{"compound": "AlN (aluminum nitride)", "system": "germanium-for-aluminum substitution adjacent to a hafnium-for-aluminum substitution, charge -1, spin 1/2, about Cs symmetry, nucleus: N with 3 Al at 1.88 to 1.90 Å and 1 Ge at 2.00 Å, 4.11 Å from the atom with the most spin, mean of 2 alike", "method": "r2SCAN on HSE06 geometries", "remark": "in a test radical the isotropic part was over 25% off the all-electron value", "¹⁴N isotropic hyperfine coupling constant [MHz]": 16.7, "¹⁴N anisotropic hyperfine constant b (A∥ = a + 2b) [MHz]": 1.52}